{"formula": "rhombohedral scandium tellurate", "sg": "R-3", "xc": "DFT (PBEsol)", "remark": "doubtful", "hole mass (harmonic mean over directions) [m_e]": 3.528}